formula; space group; system; expt.; functional; result
copper chromium oxide (CuCrO2); C2/m, No. 12; ε_[001] = +0.8%, uniaxial; unstrained CuCrO2 (R-3m): band gap 3.2 eV; GGA-PBEsol; calculated band-gap energy 1.15 eV
barium ruthenium lead oxide (Ba2RuPbO6); P4/mmm, No. 123; -; -; MACE-MPA-0 (machine-learned potential); cell volume per atom 15.2 Å3/atom
lithium strontium cadmium antimonide (Li2SrCdSb2); Pmc2_1, No. 26; -; -; GGA-PBEsol; cell volume per atom 25.3 Å3/atom
beryllium cadmium oxide (Be3CdO4); I-42m, No. 121; in the Be3ZnO4 lattice; -; MACE-MPA-0 (machine-learned potential); "isotropic shear modulus μ (Hill approximation) 83.69 GPa; Hill-averaged Young's modulus 225.2 GPa; elastic tensor component C11 337.3 GPa; elastic tensor component C12 225.7 GPa; elastic tensor component C13 203.6 GPa; elastic tensor component C33 273.4 GPa"
W2CGe; P6_3/mmc, No. 194; -; -; rVV10; D(E) averaged from about 0.2 eV below to about 0.2 eV above EF 0.474 states/eV per atom
wurtzite AlN; P6_3mc, No. 186; under an applied pressure of 12 GPa; AlN (wurtzite, P63mc) at ambient pressure: band gap 6.28 eV (300 K); GW (G0W0@PBEsol); calculated lowest direct bandgap 6.149 eV
Ga4GeTe7; P-3m1, No. 164; -; -; DFT-LDA; formation enthalpy -0.17 eV atom⁻¹
PbSiCTe; R3m, No. 160; -; -; rVV10; minimum optical phonon frequency ω_min at the Γ point (imaginary modes negative) 52.93 1/cm